DFT results

InAlGa2As2P2 [Pm] / DFT (PBEsol) / volume per atom: 22.7 Å3/atom
NbCoNiAl [F-43m], neutral Ni vacancy, 32-atom cell, from the pure elements / TM (remark: doubtful: it includes the strain energy of another functional's geometry) / E$_f$: 0.88 eV